With DFT-HSE06, we obtain for HfO2 (polar orthorhombic Pca2₁) doped with Mn on 3.12% of the cation sublattice and charge-balanced by vacancies on 1.56% of O sites (stress-free, one quasi-random Hf31MnO63 cell) (remark: not checked against measurements) a Hill bulk modulus of 213 GPa and a Hill shear modulus of 111 GPa.
With r2SCAN+rVV10, we obtain for polar orthorhombic (Pca21) HfO2 with N on 6.25% of the anion sites and compensating vacancies on 3.12% of the O sites (stress-free, Hf32O58N4 cell) (remark: not checked against measurements) a Hill bulk modulus of 230 GPa and a Hill shear modulus of 109 GPa.